Calculated properties

Au-In-Ga compound AuIn$_2$Ga in R3m, no. 160; r²SCAN; hyperbolic bandwidth 0.00 eV; average imaginary part of the interband relative permittivity (800–2500 nm) 56
Hf-Co-Al compound HfCo$_5$Al$_4$ in P4/mmm, no. 123; r²SCAN; formation enthalpy -0.47 eV/atom
Rb$_2$LiScCl$_6$ (rubidium lithium scandium chloride) in Fm$\bar{3}$m, no. 225; r2SCAN+rVV10; Cl NQR frequency ν$_{NQR}$ (highest line) 5.66 MHz
RbLiMgPo2 in I-4m2; r2SCAN+rVV10; effective mass of electrons 0.16 m₀
C$_{10}$H$_{10}$Cl$_2$N$_2$Si in P$\bar{1}$, no. 2; r2SCAN+rVV10; electric field gradient V$_{zz}$ at Si 7.13 ×10²¹ V/m²; Si-site field-gradient asymmetry parameter 0.73
CaRhF$_6$ (calcium rhodium fluoride) in R$\bar{3}$, no. 148; r²SCAN; shear elastic modulus 13.9 GPa; Young's modulus of elasticity 32.6 GPa; Poisson's ratio ν 0.17; density ρ 3.66 g/cm³; bulk modulus B 14.0 GPa; universal anisotropy 7.3
Sr$_3$PdPt$_6$B$_2$ (strontium palladium platinum boride) in R$\bar{3}$m, no. 166; r²SCAN; ⟨q$_{Bader}$⟩(Sr) 1.38 e; ⟨q$_{Bader}$⟩(Pd) -0.51 e; ⟨q$_{Bader}$⟩(Pt) -0.71 e; ⟨q$_{Bader}$⟩(B) 0.32 e
Ca$_4$SbAsBr$_2$ in P2/m, no. 10; r2SCAN+rVV10 shifted to the HSE06 gap; n(589 nm) nearly ⊥ bc 2.67; refractive index n along [010] at λ = 589 nm 2.82; refractive index at 589 nm at 3° to the c axis 2.92
Y$_2$CBi in R$\bar{3}$m, no. 166; r²SCAN; ⟨q$_{Bader}$⟩(Y) 1.71 e; ⟨q$_{Bader}$⟩(C) -2.34 e; ⟨q$_{Bader}$⟩(Bi) -1.08 e
BaMgPtAg in R3m; r²SCAN (remark: metallic, and in good metals electrons carry most of the heat); Pugh ratio (K/G) 2.05; compressional wave velocity 3.27 km/s; S-wave velocity V$_S$ 1.78 km/s; Debye velocity 1.98 km/s; Debye characteristic temperature 199 K; amorphous limit of the lattice thermal conductivity 0.43 W/m-K
Sr3Ti2VO8 in P-3m1; r2SCAN+U; V/N 14.2 Å3/atom
CaAgIn in Imm2; r²SCAN; bulk modulus B 52 GPa
Ca$_2$CuO$_2$F$_2$ in I4/mmm, no. 139; r²SCAN; net spin moment 0.00 μ_B/atom
Ba$_8$SrSb$_6$ (barium strontium antimonide) in R$\bar{3}$, no. 148; r2SCAN+rVV10; magnitude of e²qQ/h at the Sb site 36.7 MHz; Sb NQR frequency ν$_{NQR}$ (highest line) 10.9 MHz
Yb$_2$BeSi$_3$ (ytterbium beryllium silicide) in Fmmm, no. 69; r²SCAN; V/N 18.0 Å3/atom
Na$_2$Sc$_2$HfSe$_6$ (sodium scandium hafnium selenide) in C2/m, no. 12; HSE06; theoretical direct band gap 2.67 eV; theoretical electronic band gap E$_g$ with SOC included 1.71 eV; theoretical direct band gap with SOC 2.60 eV
Ni(CH$_3$O$_2$N$_2$)$_2$·2H$_2$O in C2/c, no. 15; r2SCAN+U+rVV10; mean Ni Bader volume 9.2 Å^3; mean C Bader volume 3.5 Å^3; mean O Bader volume 15.8 Å^3; mean N Bader volume 12.5 Å^3; mean H Bader volume 2.5 Å^3
Rh2CuAl4 in P4/mmm; r²SCAN; hyperbolic bandwidth 0.00 eV; average imaginary part of the interband relative permittivity (800–2500 nm) 27
Cs$_4$SrCa$_3$Br$_{12}$ (cesium strontium calcium bromide) in Im$\bar{3}$m, no. 229; r2SCAN+rVV10 shifted to the HSE06 gap; long-wavelength limit of the optical refractive index n$_∞$ 1.72; clamped-ion dielectric permittivity ε(∞) 2.96; index of refraction at 589 nm 1.75; Abbe number 35; lowest photon energy with direct absorption coefficient α$_{dir}$ ≥ 1 μm⁻¹ 5.89 eV; theoretical absorption onset energy minus bandgap 0.27 eV
NiZrHfSi2 in C2/m; r²SCAN; d$_{NN}$(Ni–Si) 2.26 Å; d$_{NN}$(Zr–Si) 2.70 Å; d$_{NN}$(Hf–Si) 2.75 Å
Sc$_5$HfC$_4$ (scandium hafnium carbide) in C2/m, no. 12; r²SCAN; V/N 15.5 Å3/atom
Ba3Cu2 in P4/mbm; r²SCAN; imaginary dielectric function ε$_2$ (interband only) at 0.5 eV 73; imaginary dielectric function ε$_2$ (interband only) at 0.75 eV 45; imaginary dielectric function ε$_2$ (interband only) at 1 eV 29; imaginary dielectric function ε$_2$ (interband only) at 1.25 eV 22; imaginary dielectric function ε$_2$ (interband only) at 1.5 eV 17; imaginary dielectric function ε$_2$ (interband only) at 2 eV 11
CdMnCr$_4$Se$_8$ (cadmium manganese chromium selenide) in F$\bar{4}$3m, no. 216; r²SCAN; energy above the ground-state hull 2 meV per atom; energy of cohesion 3.62 eV/atom; density ρ 5.40 g/cm³
Ni$_{12}$Ga$_3$Ge (nickel gallium germanide) in P4/mmm, no. 123; r2SCAN+SOC; magnetocrystalline anisotropy K 0.0080 MJ/m³; MAE 0.0007 meV per magnetic atom; spin-only magnetisation 0.22 T